DFT results

[r2SCAN+rVV10] P212121 KAs(001) on P4mm BaTiO3(100): separation work = 0.765 J m⁻², d_min (film–substrate) = 2.62 angstrom, interface dipole potential = -2.25 eV
[r2SCAN+rVV10] GdTaO4 (010) (P2/c)/InSe (0001) (P-6m2) interface: separation work = 0.320 J m⁻², d_min (film–substrate) = 3.01 angstrom, interface dipole potential = 0.311 eV